Simulation summary

Q: What does scalar-relativistic MP2 give for an isolated neutral Kr–Nb atom pair (unrestricted formalism, lowest electronic state obtained) (remark: unlike r2SCAN's)?
A: The N↑ − N↓ at 0.6 Å separation is 1, the N↑ − N↓ at 0.7 Å separation is 1, the N↑ − N↓ at 1 Å separation is 1 and the N↑ − N↓ at 1.6 Å separation is 3.